Simulation summary

monoclinic RuPSe (space group P2$_{1}$/c, No. 14) | HSE | calculated E$_{g}$ 0.8 eV